| formula | system | functional | length of the newly formed Sb-O bond in the product [Å] |
|---|---|---|---|
| alpha-cristobalite SiO₂ (101) surface, single silanol coverage 4.9 /nm² | reaction O-SbCl2* + H2O + H2O → O-SbCl(OH)* + HCl + H2O (co-reactant's ligand exchange; following O-H* + SbCl3 → O-SbCl2* + HCl; the grafted Sb is bonded to one O of the surface), cell cross-section 1.63 nm² parallel to the surface | r2SCAN+rVV10 | 1.96 |